Simulation summary

| Formula | System | Method | Remark | Reaction energy without zero-point or thermal corrections [eV] | ΔG at 200 °C with each gas at 1 bar [eV] | ΔG at 300 °C with each gas at 1 bar [eV] | ΔG at 400 °C with each gas at 1 bar [eV] |
|---|---|---|---|---|---|---|---|
| the reaction 21/4 ZrSi2(s) + ZrCpCl3(g) → 11/2 ZrSi(s) + 5 SiC(s) + 3/4 ZrCl4(g) + 5/2 H2(g) | - | optB88-vdW//rev-vdW-DF2 | this method missed its lab check, putting depositions too far uphill | -2.51 | -3.87 | -4.03 | -4.20 |
| reaction Mo(C$_{6}$H$_{6}$)$_{2}$(gas) + 4 SiH$_{2}$I$_{2}$(gas) ⟶ MoSi$_{2}$(solid) + 2 C$_{6}$H$_{6}$(gas) + 2 SiI$_{4}$(gas) + 4 H$_{2}$(gas) | - | RPBE//rev-vdW-DF2 | this method missed its lab check, putting depositions too far uphill | -2.97 | -4.40 | -4.67 | -4.95 |
| reaction Ti(C6H6)2(g) + 2 SiHCl3(g) + 4 H2(g) → TiSi2(s) + 4/3 C6H6(g) + 2 C2H4(g) + 6 HCl(g) | - | optB88-vdW//rev-vdW-DF2 | this method missed its lab check, putting depositions too far uphill | 3.79 | 2.17 | 1.78 | 1.40 |
| reaction 1/4 [CuCl]4(g) + 1/4 B2H6(g) → Cu(s) + 1/2 BHCl2(g) + 1/2 H2(g) | - | optB88-vdW//rev-vdW-DF2 | this method missed its lab check, putting depositions too far uphill | -0.48 | -0.79 | -0.84 | -0.89 |
| reaction Ru(hfac)2(CO)2(g) + BH3(g) → Ru(s) + BH2OC(CF3)(CHC(CF3)(O))(g) + Hhfac(g) + 2 CO(g) | Hhfac: hexafluoroacetylacetone (enol), hfac: hexafluoroacetylacetonate | optB88-vdW//rev-vdW-DF2 | this method missed its lab check, putting depositions too far uphill | 0.59 | -1.10 | -1.45 | -1.78 |
| reaction 1/2 Ni(s) + HI(g) → 1/2 NiI2(s) + 1/2 H2(g) | - | optB88-vdW//rev-vdW-DF2 | not checked against measurements | -0.70 | -0.25 | -0.16 | -0.08 |
| reaction W((CH3)3CN)2(N(CH3)2)2(g) + 9 H2(g) → W(s) + 2 N2(g) + 12 CH4(g) | - | rev-vdW-DF2 | this method missed its lab check, putting depositions too far uphill | -6.73 | -9.29 | -9.96 | -10.60 |
| reaction Rh(CH2CHCHCH2)Cp(g) + 1/2 CH3OH(g) → Rh(s) + CpH(g) + CH2CHCHCH2(g) + 1/2 HCHO(g) | - | rev-vdW-DF2 | this method missed its lab check, putting depositions too far uphill | 0.45 | -0.50 | -0.68 | -0.86 |
| reaction Co(iPr-amd)2(g) + 12 H2O2(g) → Co(s) + 12 CO2(g) + 4 HCN(g) + 27 H2(g) | iPr-amd: N,N'-diisopropylacetamidinate | RPBE//rev-vdW-DF2 | this method missed its lab check, putting depositions too far uphill | -23.31 | -46.94 | -50.68 | -54.46 |
| reaction 5 Ti(N(CH$_{3}$)$_{2}$)4(g) + 9 SiH$_{2}$Cl$_{2}$(g) → Ti$_{5}$Si$_{3}$(s) + 6 SiHCl$_{3}$(g) + 20 CH$_{3}$NCH$_{2}$(g) + 16 H$_{2}$(g) | - | optB88-vdW//rev-vdW-DF2 | this method missed its lab check, putting depositions too far uphill | 27.23 | 5.71 | 1.97 | -1.80 |
| reaction Ni(Me-amd)2(g) + 8 N2O(g) → Ni(s) + 4 CO2(g) + 4 HCN(g) + 7 H2(g) + 8 N2(g) | Me-amd: N,N'-dimethylacetamidinate | RPBE//rev-vdW-DF2 | this method missed its lab check, putting depositions too far uphill | -13.26 | -24.48 | -26.40 | -28.34 |
| reaction Hf(N(CH3)2)4(g) + SiH4(g) → HfSi(s) + 4 CH3NCH2(g) + 4 H2(g) | - | r2SCAN+rVV10//rev-vdW-DF2 | this method missed its lab check, putting depositions too far uphill | 5.41 | 0.90 | 0.11 | -0.69 |